{"compound": "ordered Ga0.2Al0.8P", "space_group": "Imm2", "system": "at 0.5 GPa", "method": "HSE06@PBE", "theoretical Eg (direct) [eV]": 2.330}
{"compound": "ordered Mg0.5Zn0.5SnO3", "space_group": "R3", "system": "biaxially strained by +3.6% in the (0001) plane", "method": "HSE06@PBE", "theoretical Eg (direct) [eV]": 3.292}
{"compound": "NaAgGa2S4", "space_group": "C2/m", "system": "at 1 GPa", "method": "LDA (VWN)", "theoretical Eg (direct) [eV]": 0.988}
{"compound": "NaLi5Sb2", "space_group": "P3m1", "method": "PBEsol", "theoretical Eg (direct) [eV]": 1.365}